Computed values

MS-PBEl gives Ca6Cu14MgZn2Ag (R3m, No. 160) (remark: doubtful: it includes the strain energy of another functional's geometry) a ΔH_mix relative to Ca3Cu7MgZn (R-3m) and Ca3Cu7ZnAg (R-3m) of -5.177 meV atom⁻¹.